{"formula": "Si2Cl6 adsorbed on hydroxylated monoclinic HfO2(-111), with 2.3 terminal OH and 2.3 bridging OH per nm²", "case": "coverage 0.76 per nm², reacted: split into Si2Cl5 (on Hf and O) and Cl (on Hf), 1 Si-Cl bond opened", "xc": "r2SCAN+rVV10", "remark": "not checked against measurements; other products may be lower", "reactive adsorption energy from the gas (negative if exothermic) [eV]": -2.89}
{"formula": "TiP-type zirconium monoarsenide", "case": "crystal structure from r2SCAN", "xc": "r2SCAN + Boltzmann transport with a constant mean free path", "remark": "this method missed its lab check", "apparent carrier density from the size of the mean Hall coefficient at 295 K [×10²² cm⁻³]": 0.641, "Hall mobility at 295 K per nm of mean free path [cm²/(V s)]": 3.61}